{"compound": "isolated H2 molecule on free-standing 1L h-BN with an 16-atom pyrene-type pore whose 10 rim atoms are each bonded to one H", "system": "two-sided asymmetry of the relaxed defect, with one side defined as upper", "method": "HSE06-D3(BJ) on r2SCAN+rVV10 geometries", "remark": "r2SCAN+rVV10 missed its lab check on the few such cases measured", "E_ads in the upper-side physisorption well (negative = bound) [eV]": -0.073}